Computed values

r2SCAN molecular dynamics gives one impact of a neutral 25 eV He atom on pristine Si(100) in the p(2×2) asymmetric-dimer structure (incident at 90° to the surface plane, undeflected path 1.79 and 0.84 Å from Si atoms at the top and 1.4 Å below it, respectively, target temperature 0 K, depth increasing inward from the highest host atom) (remark: one trajectory, not a mean) a rise in potential energy 12.4 fs into the simulation of 8.21 eV, a rise in potential energy 14.8 fs into the simulation of 9.11 eV, a rise in potential energy 47.7 fs into the simulation of 16.94 eV, a rise in potential energy 55.9 fs into the simulation of 7.72 eV, a rise in potential energy 142.7 fs into the simulation of 13.09 eV and a rise in potential energy 252.4 fs into the simulation of 10.81 eV.

r2SCAN molecular dynamics predicts that one impact of a neutral 6.8 eV Xe atom on clean (111) surface of platinum (projectile launched 45° from the normal, aimed to miss one top-layer platinum atom by 1.40 Å and another by 1.12 Å, 0 K substrate, depths taken from the highest host atom, negative above it) (remark: one trajectory, not a mean) has a rise in potential energy 1.3 fs into the simulation of -0.06 eV, a rise in potential energy 24 fs into the simulation of -0.10 eV, a rise in potential energy 44.4 fs into the simulation of -0.11 eV, a rise in potential energy 64.8 fs into the simulation of 0.02 eV, a rise in potential energy 85.7 fs into the simulation of 0.51 eV and a rise in potential energy 107.9 fs into the simulation of 1.67 eV.

r2SCAN molecular dynamics predicts that one impact of a neutral 25 eV Ar atom on rearranged form of amorphous SiO2 with F (normal impact, in-plane distance from the aim point 0.56 Å for F (depth 1.4 Å) and 0.92 Å for Si (depth 2.3 Å), sample at 0 K, depths referenced to the topmost host atom, negative outward) (remark: the total energy wasn't well conserved; one trajectory, not a mean; a learned potential made the glass) has a rise in potential energy 1.2 fs into the simulation of -0.02 eV, a rise in potential energy 7.1 fs into the simulation of 0.13 eV, a rise in potential energy 13.1 fs into the simulation of 1.95 eV, a rise in potential energy 19.8 fs into the simulation of 8.56 eV, a rise in potential energy 30.8 fs into the simulation of 5.44 eV and a rise in potential energy 48 fs into the simulation of 9.64 eV.

r2SCAN molecular dynamics predicts that the recoil ejection of GeH from the surface of H-covered Ge(111) with one H adsorbed on each first-layer Ge atom (single 7.214 eV recoil event, entire GeH fragment knocked perpendicularly away from the surface, initially held by 3 Ge–Ge bonds with its Ge atom 1.55 Å lower than the highest atom, lateral cell area 1.25 nm², 0 K) has a rise in potential energy 13.56 fs into the simulation of 0.97 eV, a rise in potential energy 26.65 fs into the simulation of 2.69 eV, a rise in potential energy 42.05 fs into the simulation of 4.22 eV, a rise in potential energy 63.59 fs into the simulation of 4.78 eV, a rise in potential energy 92.33 fs into the simulation of 5.41 eV and a rise in potential energy 129.98 fs into the simulation of 6.02 eV.

r2SCAN molecular dynamics predicts that the recoil ejection of Cl from the surface of clean TiN(100) surface after addition of 8.4 Cl/nm² (outermost Cl coordinated to 1 Ti of the surface, one run after a 3.678 eV kick straight out along the normal, lateral cell area 0.71 nm², 0 K) has a rise in potential energy 13.73 fs into the simulation of 0.98 eV, a rise in potential energy 26.57 fs into the simulation of 1.83 eV, a rise in potential energy 46.21 fs into the simulation of 2.63 eV and a rise in potential energy 71.48 fs into the simulation of 2.79 eV.

r2SCAN molecular dynamics gives the recoil ejection of F from the surface of Si0.5Ge0.5(100)-(2×1), with one H on each dimer atom, then modified (H replaced by F: 3.3 per nm²) (outermost F coordinated to 1 Si of the surface, one run after a 6.813 eV kick straight out along the normal, lateral cell area 1.22 nm², 0 K) a rise in potential energy 6.77 fs into the simulation of 1.59 eV, a rise in potential energy 14.89 fs into the simulation of 3.23 eV, a rise in potential energy 23.89 fs into the simulation of 4.32 eV, a rise in potential energy 35.89 fs into the simulation of 5.17 eV, a rise in potential energy 50.89 fs into the simulation of 5.66 eV and a rise in potential energy 67.39 fs into the simulation of 5.63 eV.

r2SCAN molecular dynamics gives one impact of a neutral 25 eV He atom on clean (100) surface of tungsten (incident at 90° to the surface plane, undeflected path 0.70 and 1.64 Å from W atoms at the top and 1.5 Å below it, respectively, target temperature 0 K, depth increasing inward from the highest host atom) (remark: one trajectory, not a mean) a rise in potential energy 0.4 fs into the simulation of 0.02 eV, a rise in potential energy 2.2 fs into the simulation of 0.09 eV, a rise in potential energy 4.1 fs into the simulation of 0.24 eV, a rise in potential energy 6 fs into the simulation of 1.25 eV, a rise in potential energy 8.1 fs into the simulation of 12.83 eV and a rise in potential energy 8.6 fs into the simulation of 15.12 eV.

r2SCAN molecular dynamics gives the recoil ejection of Ag from the surface of bare Ag(111) (kick along the outward normal to the Ag atom, which has 9 Ag-Ag bonds to the surface and is outermost, 0.86 nm² cell at 0 K, one trajectory after a recoil of 3.86 eV) a rise in potential energy 21.95 fs into the simulation of 0.25 eV, a rise in potential energy 39.99 fs into the simulation of 0.59 eV, a rise in potential energy 63.16 fs into the simulation of 1.12 eV, a rise in potential energy 89.05 fs into the simulation of 1.74 eV, a rise in potential energy 113.88 fs into the simulation of 2.27 eV and a rise in potential energy 148.77 fs into the simulation of 2.84 eV.